First-principles data

G0W0 from r2SCAN, before the exciton gives RbInBr4 (I41/a) a calculated E_g (G0W0, no excitonic correction) of 5.50 eV.